Q: What does rev-vdW-DF2 give for TaV<sub>2</sub>AsS<sub>6</sub> (space group Cm, No. 8) (remark: doubtful: it includes the strain energy of another functional's geometry)?
A: The ΔH<sub>f</sub> is -0.8 eV/atom.

Q: What does MACE-MPA-0+D3(BJ) (machine-learned potential) give for GaInSSe (space group P6<sub>3</sub>mc, No. 186)?
A: The K<sub>0</sub> is 29 GPa.

Q: What does SevenNet-0 (machine-learned potential) give for the Mg<sub>In</sub> defect in InNaK<sub>2</sub>P<sub>2</sub> (space group C2/c, No. 15) (1 in every 4 substituted)?
A: The ΔE<sub>sub</sub> is -0.6 eV.

Task: estimate the HSE06@PBE result for tungsten trioxide (space group Cmcm, No. 63).
Answer: computed largest gap near E<sub>F</sub> 2.959 eV and computed E<sub>gap</sub> (HOMO-LUMO) 2.959 eV
In experiments on WO3 (P21/c), the band gap is 2.6 eV (n-type).

Q: What does PBE+D3(BJ) give for an isolated sheet of NbSSe (space group R3m, No. 160) (2 monolayers)?
A: The mean density of states in a window of roughly ±0.2 eV centred on E<sub>F</sub> is 0.894 states/eV per atom.

Q: What does HSE06@PBE give for aluminum tantalate (110) (space group C2/m, No. 12) (d<sub>slab</sub> = 3.6 Å)?
A: The computed bandgap is 6.0 eV.

Q: What does LDA give for an isolated sheet of Janus SnSSe (space group P3m1, No. 156) (3 monolayers) (remark: doubtful)?
A: The electron affinity is 5.9 eV.

Q: What does GGA-PBEsol give for WTa (space group Pm-3m, No. 221)?
A: The volume per atom is 17 Å^3/atom.

Q: What does EAM (force field) give for Mo<sub>3</sub>W (010) (space group Cmmm, No. 65) (d<sub>slab</sub> = 11.1 Å)?
A: The surface energy per unit area is 2.3 J m⁻².

Q: What does GGA-PBE give for Nb<sub>3</sub>V<sub>2</sub>TaN<sub>6</sub> (10-10) (space group P-62m, No. 189) (d<sub>slab</sub> = 8.7 Å)?
A: The mean density of states in a window of roughly ±0.2 eV centred on E<sub>F</sub> is 0.665 states/eV per atom.

Task: estimate the GGA-PBEsol result for the Ag<sub>Cu</sub> defect in CuPtCo (space group P3m1, No. 156) (x_Ag = 25%).
Answer: unit-cell edge length a 2.655 angstrom, length of lattice vector c 6.377 angstrom, average distance from the dopant site to its 12 nearest neighbors 2.672 angstrom and relative change in volume per atom 3.020 %

Q: What does PET-OMat-S (machine-learned potential) give for the Si<sub>Al</sub> defect in AlInP<sub>2</sub> (space group P3m1, No. 156) (1 in every 9 substituted)?
A: The ΔE<sub>sub</sub> is 1.4 eV.

Q: What does PET-OMAD-S (machine-learned potential) give for the (001) surface of InGaS3 (space group C2/m) (21.0 Å film)?
A: The surface energy per unit area is 0.7 J m⁻².

Q: What does GGA-PBE give for wurtzite indium antimonide (11-20) (d<sub>slab</sub> = 9.4 Å)?
A: The surface energy per unit area is 0.3 J m⁻².

Task: estimate the GGA-PBEsol result for NbTiH<sub>4</sub> (space group R-3m, No. 166).
Answer: unit-cell edge length a 3.147 angstrom and length of lattice vector c 15.41 angstrom

Task: estimate the GGA-PBEsol result for Al<sub>3</sub>Ga<sub>2</sub>InAs<sub>5</sub>P (space group Cm, No. 8).
Answer: D<sub>calc</sub> 4.433 g cm⁻³, average nearest-neighbor distance 2.431 angstrom, unit-cell edge length a 6.986 angstrom, lattice constant b 12.09 angstrom, length of lattice vector c 6.966 angstrom and conventional unit-cell parameter β 109.4 degrees

Task: estimate the PBE+D3(BJ) result for an isolated sheet of VHf<sub>2</sub>Se<sub>6</sub> (space group C2/m, No. 12) (2 monolayers).
Answer: magnetic moment per atom 0.1 Bohr magnetons per atom

Q: What does GGA-PBE give for the (001) surface of MoAl12 (space group Im-3) (11.4 Å film)?
A: The electron work function is 4.0 eV.

Task: estimate the r²SCAN+D3(BJ) result for the Cl<sub>S</sub> defect (next to 3 Hf) in ZrHf<sub>2</sub>S<sub>2</sub>Se<sub>4</sub> (space group P3m1, No. 156) (x_Cl = 12.5%) (remark: doubtful).
Answer: M<sub>tot</sub> per cell 0.160 μ_B and largest atomic spin magnetic moment 0.038 μ_B

Task: estimate the HSE result for an isolated sheet of vanadium(III) chloride.
Answer: electron affinity 5.0 eV

Q: What does GGA-PBE give for magnesium metasilicate (100) (space group C2/m, No. 12) (d<sub>slab</sub> = 15.6 Å)?
A: The ionization potential is 6.5 eV.

Q: What does PBEsol+D3 give for an isolated sheet of Ga<sub>6</sub>Te<sub>2</sub>SSe<sub>3</sub> (remark: doubtful)?
A: The ionization potential is 5.5 eV.

Task: estimate the GGA-PBEsol result for ZnMg<sub>4</sub>O<sub>5</sub> (100) (space group C2/m, No. 12) (d<sub>slab</sub> = 4.3 Å).
Answer: average nearest-neighbor distance 1.860 angstrom, slab thickness d between the centres of the outermost atoms 3.355 angstrom and minimum atomic pair distance r<sub>min</sub> 1.812 angstrom

Task: estimate the SevenNet-l3i5 (machine-learned potential) result for Y<sub>4</sub>Sb<sub>2</sub>S<sub>3</sub> (space group P-6m2, No. 187).
Answer: K<sub>0</sub> 56 GPa

Task: estimate the SCAN result for GaAl<sub>11</sub>Mo<sub>3</sub>Ti<sub>3</sub> (space group Cm, No. 8) (well-separated dopants) (remark: doubtful: the cells may differ in a second way, such as a distortion that only some of them made, so their differences needn't come from the stated change).
Answer: mean density of states in a window of roughly ±0.4 eV centred on E<sub>F</sub> 0.569 states/eV per atom

Task: estimate the PBE+D3(BJ) result for the As<sub>S</sub> defect (next to 3 Ta) in NbTaS<sub>4</sub> (space group P6<sub>3</sub>/mmc, No. 194) (x_As = 12.5%).
Answer: average distance from the dopant site to its 3 nearest neighbors 2.677 angstrom and relative change in volume per atom 1.597 %

Task: estimate the HSE06@PBE result for LaB<sub>2</sub>O<sub>4</sub>Br (space group P-1, No. 2).
Answer: computed bandgap 6.0 eV

Task: estimate the GGA-PBEsol result for a neutral Si vacancy in Si (space group R-3m) (under +1% of biaxial strain in the (111) plane, 32-atom cell).
Answer: average outward movement of the atoms coordinating the defect site -0.132 angstrom and maximum host-atom displacement Δr<sub>max</sub> 0.202 angstrom

Q: What does LDA give for the Pb<sub>Sc</sub> defect in lutetium scandate (space group P3m1, No. 156) (1 in every 6 substituted)?
A: The unit-cell edge length a is 3.462 angstrom, the length of lattice vector c is 5.546 angstrom, the average distance from the dopant site to its 4 nearest neighbors is 2.233 angstrom and the relative change in volume per atom is 2.719 %.

Task: estimate the r²SCAN result for Cu substituting for Pd in Pd2Si (space group Fm-3m) (1 in 16).
Answer: ΔE<sub>sub</sub> 1.2 eV

Q: What does PET-OMAD-S (machine-learned potential) give for Ga<sub>4</sub>PAs<sub>2</sub>Sb (space group Cm, No. 8)?
A: The Debye temperature from elastic constants is 305.1 K.

Task: estimate the LDA result for NbTaO<sub>5</sub> (space group Pmc2<sub>1</sub>, No. 26).
Answer: volume per atom 17 Å^3/atom